{"compound": "C4H20Cl6Ir2O6", "space_group": "P-1, no. 2", "system": "under biaxial strain of +0.8% in the (001) plane", "method": "HSE06+D3(BJ)", "computed bandgap [eV]": 3.75}
{"compound": "La3SeO3", "space_group": "R-3", "method": "SevenNet-l3i5 (machine-learned potential)", "bulk modulus [GPa]": 77}
{"compound": "Ba3Zn2Sn2Pb2", "space_group": "Cm", "method": "DFT-PBEsol", "electronic density of states near the Fermi level (within about 0.2 eV) [states/eV per atom]": 0.285}
{"compound": "Hf4Ni3Au", "space_group": "Pm", "method": "r²SCAN+rVV10", "electronic density of states near the Fermi level (within about 0.2 eV) [states/eV per atom]": 0.589}
{"compound": "Co5NiGe3", "space_group": "P63/mcm, no. 193", "method": "PET-OMat-S (machine-learned potential)", "elastic tensor component C44 [GPa]": 32.30, "isotropic Poisson ratio (VRH)": 0.389, "longitudinal sound velocity v_l (polycrystalline) [km/s]": 5.269, "polycrystalline transverse sound velocity [km/s]": 2.248, "Debye temperature (elastic) [K]": 334.1}
{"compound": "GaZr4Si", "space_group": "I422, no. 97", "method": "DFT-HSE06", "computed bandgap [eV]": 0.00}
{"compound": "Au4Y3As4", "space_group": "Immm, no. 71", "method": "optB86b-vdW", "electronic density of states near the Fermi level (within about 0.4 eV) [states/eV per atom]": 0.416}
{"compound": "4H-ZnS", "space_group": "P63mc", "system": "+1% biaxial strain in the (11-20) plane, other dimensions held", "method": "DFT-HSE06", "remark": "doubtful: the reference from which the result counts may be unsound", "E_strain [meV per atom]": 1.955}
{"compound": "Al4Ni2PtW", "space_group": "R3m, no. 160", "system": "+0.75% [11-20] uniaxial strain", "method": "DFT-PBEsol", "electronic density of states near the Fermi level (within about 0.2 eV) [states/eV per atom]": 0.553, "E_strain [meV per atom]": 0.355, "uniaxial tensile stress (negative in compression) [GPa]": 1.166}
{"compound": "VRe3S4Te4", "space_group": "R3m, no. 160", "method": "DFT-HSE06", "remark": "doubtful: it includes the strain energy of another functional's geometry", "formation energy per atom [eV per atom]": -0.54}
{"compound": "TiLa4PS2", "space_group": "P2/m, no. 10", "method": "DFT-HSE06", "net magnetic moment μ [μB/atom]": 0.43}
{"compound": "LaSiO", "space_group": "R-3m, no. 166", "method": "DFT-r2SCAN", "formation energy per atom [eV per atom]": -2.34}
{"compound": "Pd7W", "space_group": "Fm-3m, no. 225", "method": "EAM (force field)", "Hill shear modulus [GPa]": 39.80, "VRH-averaged elastic modulus E [GPa]": 110.7, "elastic tensor component C11 [GPa]": 192.8, "elastic tensor component C12 [GPa]": 154.8, "elastic tensor component C44 [GPa]": 64.94, "isotropic Poisson ratio (VRH)": 0.390}
{"compound": "Ag3Sn4", "space_group": "P-3m1", "method": "PET-OMat-S (machine-learned potential)", "remark": "without LO-TO splitting", "highest optical phonon frequency at Γ [cm-1]": 138}
{"compound": "LaSrO4", "space_group": "C2/m, no. 12", "system": "C2/m-type order, 54% pairs of dissimilar atoms", "method": "DFT-r2SCAN", "computed bandgap [eV]": 0.00}
{"compound": "CuNiBa2As2", "space_group": "P-6m2, no. 187", "method": "DFT (LDA)", "formation energy per atom [eV per atom]": -0.72}